Task: estimate the r²SCAN+SOC result for PtAgMo (Cmmm).
Answer: DOS within ~0.2 eV of E_F 0.728 states/eV per atom

Task: estimate the rVV10 result for AsSb2Se4 (R-3m) (cell parameters taken from AsSb2Te4) (remark: doubtful: a control may not isolate what it is meant to, or may not be quite as described).
Answer: DOS within ~0.2 eV of E_F 0.404 states/eV per atom

Task: estimate the DFT-LDA result for Li8Pd (I4/mmm).
Answer: DOS within ~0.2 eV of E_F 0.398 states/eV per atom

Q: What does r2SCAN meta-GGA give for Nb3CN2 (Immm)?
A: The DOS within ~0.2 eV of E_F is 0.344 states/eV per atom.

Q: What does DFT (PBEsol) give for AlCu3Ru (I4mm)?
A: The DOS within ~0.2 eV of E_F is 0.717 states/eV per atom.

Q: What does mBEEF give for hcp tantalum metal?
A: The DOS within ~0.2 eV of E_F is 1.190 states/eV per atom and the Fermi velocity averaged over the Fermi surface is 5.373 10⁵ m/s.

Task: estimate the r2SCAN meta-GGA result for Co2Ni3Al4 (Pmmm).
Answer: DOS within ~0.2 eV of E_F 0.668 states/eV per atom, spin polarisation of the electronic states near the Fermi level -48.96 % and maximum spin magnetic moment on a single atom 2.015 Bohr magnetons

Task: estimate the r2SCAN meta-GGA result for Ag6SrAs2 (P4/mmm).
Answer: DOS within ~0.2 eV of E_F 0.314 states/eV per atom

Task: estimate the DFT-LDA result for IrMg2Ca (Cmcm) (+1% (001) biaxial strain).
Answer: DOS within ~0.2 eV of E_F 0.415 states/eV per atom

Q: What does revTPSS give for KLaAs (Imm2)?
A: The DOS within ~0.2 eV of E_F is 0.602 states/eV per atom.

Task: estimate the DFT (PBEsol) result for TaW6 (C2/m).
Answer: DOS within ~0.2 eV of E_F 0.366 states/eV per atom

Q: What does DFT (PBEsol) give for AlHfS2 (R-3m)?
A: The DOS within ~0.2 eV of E_F is 0.402 states/eV per atom, the Hill-averaged shear modulus G_H is 37.77 GPa, the polycrystalline Young's modulus (Hill) is 89.90 GPa, the elastic modulus C11 is 106.8 GPa, the elastic modulus C12 is 22.83 GPa and the elastic modulus C13 is 1.53 GPa.

Q: What does HSE06 hybrid DFT give for AuSbTe2 (Amm2)?
A: The DOS within ~0.2 eV of E_F is 0.334 states/eV per atom and the Fermi velocity averaged over the Fermi surface is 9.446 10⁵ m/s.

Q: What does r²SCAN+rVV10 give for Au6LiCoMn (Cm)?
A: The DOS within ~0.2 eV of E_F is 0.330 states/eV per atom, the spin polarisation of the electronic states near the Fermi level is -21.95 % and the maximum spin magnetic moment on a single atom is 4.351 Bohr magnetons.

Q: What does DFT (PBEsol) give for TiMnIrPd (P42/mmc)?
A: The DOS within ~0.2 eV of E_F is 0.927 states/eV per atom, the spin polarisation of the electronic states near the Fermi level is -14.08 %, the Hill-averaged shear modulus G_H is 95.49 GPa, the polycrystalline Young's modulus (Hill) is 243.4 GPa, the elastic modulus C11 is 244.2 GPa and the elastic modulus C12 is 101.6 GPa.

Q: What does DFT-LDA give for PdPt2Ni2Ru (P4/mmm)?
A: The DOS within ~0.2 eV of E_F is 1.597 states/eV per atom, the spin polarisation of the electronic states near the Fermi level is -30.70 % and the maximum spin magnetic moment on a single atom is 0.443 Bohr magnetons.

Task: estimate the r2SCAN meta-GGA result for InHg2Y2 (P4/mbm) (-4.5% (100) biaxial strain).
Answer: DOS within ~0.2 eV of E_F 0.645 states/eV per atom, strain energy E_s 32.46 meV atom⁻¹ and mean biaxial stress (tension positive) -4.319 GPa

Q: What does HSE06 hybrid DFT give for InSc2S (R-3m)?
A: The DOS within ~0.2 eV of E_F is 0.384 states/eV per atom, the Fermi velocity averaged over the Fermi surface is 4.740 10⁵ m/s, the Hill-averaged shear modulus G_H is 49.09 GPa, the polycrystalline Young's modulus (Hill) is 122.8 GPa, the elastic modulus C11 is 142.4 GPa and the elastic modulus C12 is 32.13 GPa.

Task: estimate the vdW-DF-cx result for α-Fe2O3 (R-3c) (at 2.5 GPa) (remark: doubtful: the result may owe much to the strain of another method's geometry).
Answer: DOS within ~0.2 eV of E_F 0.848 states/eV per atom, spin polarisation of the electronic states near the Fermi level -99.07 % and maximum spin magnetic moment on a single atom 0.950 Bohr magnetons
Experiment gives Fe2O3 (α, corundum, R-3c) at ambient pressure an ordered moment of 5 μB (for Fe, approximate, neutron diffraction).

Q: What does DFT-LDA give for CuCo4Sc5 (P4/mmm)?
A: The DOS within ~0.2 eV of E_F is 0.532 states/eV per atom.

Task: estimate the rSCAN result for In2Hf3 (R-3m) (pressure: 1 GPa).
Answer: DOS within ~0.2 eV of E_F 0.887 states/eV per atom

Task: estimate the HSE03 result for GaPt4Y4 (C2/m).
Answer: DOS within ~0.2 eV of E_F 0.494 states/eV per atom

Q: What does DFT-LDA give for Co5Y2P2 (P4/mmm) (remark: doubtful)?
A: The DOS within ~0.2 eV of E_F is 0.793 states/eV per atom.

Q: What does MS1 give for AlAuZn2 (P4/mmm) (cell parameters taken from Ag2AuAl)?
A: The DOS within ~0.2 eV of E_F is 0.339 states/eV per atom.

Task: estimate the DFT (PBEsol) result for Al2Ga3N4P (R3m) (pressure: 6 GPa).
Answer: DOS within ~0.2 eV of E_F 0.097 states/eV per atom

Q: What does HSE12s give for Ni4Pt4RuFe (P4mm)?
A: The DOS within ~0.2 eV of E_F is 0.310 states/eV per atom, the spin polarisation of the electronic states near the Fermi level is -32.51 % and the maximum spin magnetic moment on a single atom is 3.619 Bohr magnetons.

Task: estimate the vdW-DF2 result for LaNiAl (P-62m).
Answer: DOS within ~0.2 eV of E_F 0.832 states/eV per atom

Q: What does DFT (PBEsol) give for Mg3Pd2Y (P6/mmm)?
A: The DOS within ~0.2 eV of E_F is 0.575 states/eV per atom, the Hill-averaged shear modulus G_H is 35.79 GPa, the polycrystalline Young's modulus (Hill) is 92.84 GPa, the elastic modulus C11 is 110.1 GPa, the elastic modulus C12 is 50.17 GPa and the elastic modulus C13 is 56.74 GPa.

Task: estimate the DFT-LDA result for PbCo2Mn (Fm-3m) (uniaxial strain ε = -0.75% along [001]).
Answer: DOS within ~0.2 eV of E_F 0.373 states/eV per atom, Fermi velocity averaged over the Fermi surface 5.101 10⁵ m/s, spin polarisation of the electronic states near the Fermi level 64.79 % and maximum spin magnetic moment on a single atom 3.061 Bohr magnetons

Task: estimate the PBEsol+SOC result for CuLi2NiO4 (P2/m).
Answer: DOS within ~0.2 eV of E_F 0.452 states/eV per atom, maximum spin magnetic moment on a single atom 0.802 Bohr magnetons and highest atom-resolved orbital moment m_L in absolute value 0.066 Bohr magnetons

Q: What does v2-sregTM give for Sn4Co (Ccce) (cell parameters taken from AuSn4)?
A: The DOS within ~0.2 eV of E_F is 0.554 states/eV per atom.

Task: estimate the DFT-LDA result for a 2D sheet of MoRe2S6.
Answer: DOS within ~0.2 eV of E_F 0.837 states/eV per atom